Q: What does r2SCAN meta-GGA give for the (11-20) facet of Al4As2PSb [No. 160] (4.1 Å thick layer)?
A: The VBM depth below vacuum is 5.82 eV.

Q: What does DFT (PBE) give for a neutral F vacancy (7-fold site) in CaHfO2F2 [R3m] (24-atom cell, from the pure elements) (remark: doubtful: it includes the strain energy of another functional's geometry)?
A: The defect formation enthalpy ΔH_f is 6.53 eV.

Task: estimate the DFT-LDA result for a neutral Pt-site vacancy (V_Pt) in Ir7Pt [No. 65] (32 atoms/cell).
Answer: DOS within ~0.4 eV of E_F 1.046 states/eV per atom

Task: estimate the PBE+D3 result for Bi2SSb2Se5 [No. 6] (remark: doubtful: the gap is so narrow that the bands may be inverted).
Answer: CBM effective mass 0.23 m_0

Task: estimate the DFT (PBE) result for CGePb2 [No. 160].
Answer: volume 25.9 Å³/atom

Q: What does DFT (PBEsol) give for the (010) facet of Cl3Li2N3NaSc3 [No. 8] (5.0 Å thick layer)?
A: The VBM depth below vacuum is 4.92 eV.

Q: What does HSE06 hybrid DFT give for diamond cubic silicon [No. 227]?
A: The calculated band-gap energy is 1.29 eV.
In experiments on it, the band gap is 1.17 eV (0 K).

Task: estimate the DFT (PBEsol) result for As2Pd2Sr [No. 139].
Answer: DOS within ~0.4 eV of E_F 0.454 states/eV per atom

Task: estimate the DFT (PBE) result for Al2TaNbO8 [Cm] (remark: doubtful).
Answer: directionally averaged hole effective mass (harmonic mean) 1.372 m_0

Q: What does PBE+D3 give for the (110) facet of zinc-blende aluminum nitride (6.2 Å thick layer) (remark: doubtful: it includes the strain energy of another functional's geometry)?
A: The specific surface energy is 2.58 J m⁻².

Q: What does r²SCAN+D3(BJ) give for a 2D sheet of Hf3S5Se [No. 146] (2-layer slab)?
A: The cleavage energy is 0.34 J m⁻².

Q: What does DFT-LDA give for substitutional Pb on the In site (Pb_In) (site 1 of 2) in Ga2InN3 [No. 156] (1 of 6 replaced)?
A: The substitution energy E_sub is 2.22 eV.